DFT results

Q: What does HSE06 give for Os on Si's site in α-quartz SiO2 (P3221) (charge +1, spin 1/2, about C2 symmetry, nucleus: O with 2 Si at 1.60 to 1.63 Å, 3.47 Å from the atom with the most spin, mean of 2 alike)?
A: The isotropic ¹⁷O hyperfine coupling a is -0.72 MHz, the axial ¹⁷O hyperfine coupling b (A∥ = a + 2b) is -0.42 MHz, the quadrupole coupling eQVzz/h of ¹⁷O is -5.36 MHz, the field-gradient asymmetry η is 0.29, the net spin on the atom (in its Voronoi cell) is 0.001 electrons and the net p spin on the atom (in its PAW sphere) is 0.001 electrons.

Q: What does detailed balance with unit sticking on rev-vdW-DF2 give for (CH3)3CNH2 adsorbed on Si-terminated Mo5Si3(110) (remark: this method missed its lab check on binding energies)?
A: The log10 of the desorption rate constant in s⁻¹ (200 °C) is 7.3, the log10 of the desorption rate constant in s⁻¹ (300 °C) is 9.0 and the log10 of the desorption rate constant in s⁻¹ (400 °C) is 10.2.